Calculated properties

When GaHf (space group Pbcm, No. 57) (r²SCAN geometry, cell setting with c < b < a) is calculated with hybrid DFT (HSE06), the vF (Fermi-surface average) is 4.03 ×10⁵ m/s. When CrB-type AlZr (space group Cmcm, No. 63) (r²SCAN geometry, a < c < b setting) is calculated with DFT-PBEsol, the vF (Fermi-surface average) is 4.86 ×10⁵ m/s. We ran DFT-PBEsol on RhLaAs (space group I41md, No. 109) (at the r2SCAN equilibrium geometry) and found that its vF (Fermi-surface average) is 3.87 ×10⁵ m/s. When Cu3Au-type SnPt3 (at the r2SCAN equilibrium geometry) is calculated with hybrid DFT (HSE06) (remark: the lattice has imaginary phonons at 295 K in one or more functionals), the vF (Fermi-surface average) is 4.04 ×10⁵ m/s. When BiCuBa (space group P63/mmc, No. 194) (at the r2SCAN equilibrium geometry) is calculated with r2SCAN + SOC (remark: without dispersion, so weakly bound layers or chains may lie too far apart; its Fermi surface is small, so slight doping could change this greatly; it has a gap, or nearly one, in some functional, so may be no metal), the vF (Fermi-surface average) is 3.60 ×10⁵ m/s. We ran DFT (r2SCAN) on Zr5CSb3 (space group P63/mcm, No. 193) (at the r2SCAN equilibrium geometry) and found that its vF (Fermi-surface average) is 2.58 ×10⁵ m/s. We ran LAK on InHfCu2 (space group Fm-3m, No. 225) (at the r2SCAN equilibrium geometry) and found that its vF (Fermi-surface average) is 8.17 ×10⁵ m/s. When Mo2C (space group Pbcn) (r2SCAN structure, axes a < c < b) is calculated with DFT-PBEsol, the vF (Fermi-surface average) is 4.46 ×10⁵ m/s. When BaGe3 (space group P63/mmc, No. 194) (at the r2SCAN equilibrium geometry) is calculated with r2SCAN + SOC, the vF (Fermi-surface average) is 11.5 ×10⁵ m/s. When Cr3Si-type SnMo3 (at the r2SCAN equilibrium geometry) is calculated with LAK, the vF (Fermi-surface average) is 5.99 ×10⁵ m/s. We ran r2SCAN + SOC on PbAu2P2 (space group Cmcm, No. 63) (r²SCAN geometry, a < c < b setting) and found that its vF (Fermi-surface average) is 7.35 ×10⁵ m/s. When GaSc3C (space group Pm-3m, No. 221) (at the r2SCAN equilibrium geometry) is calculated with DFT (r2SCAN) (remark: its Fermi surface is small, so slight doping could change this greatly), the vF (Fermi-surface average) is 2.38 ×10⁵ m/s. When Pd5As (space group C2/m, No. 12) (r2SCAN-optimized geometry with lattice parameters a < b < c) is calculated with r2SCAN + SOC, the vF (Fermi-surface average) is 3.89 ×10⁵ m/s. When BiAuCa (space group F-43m, No. 216) (at the r2SCAN equilibrium geometry) is calculated with DFT-PBEsol (remark: without dispersion, so weakly bound layers or chains may lie too far apart), the vF (Fermi-surface average) is 6.65 ×10⁵ m/s. We ran hybrid DFT (HSE06) on InCu4Mg (space group F-43m, No. 216) (at the r2SCAN equilibrium geometry) and found that its vF (Fermi-surface average) is 10.2 ×10⁵ m/s. When LiSr2Ge3 (space group Fmmm) (r2SCAN structure, axes a < b < c) is calculated with hybrid DFT (HSE06), the vF (Fermi-surface average) is 4.04 ×10⁵ m/s.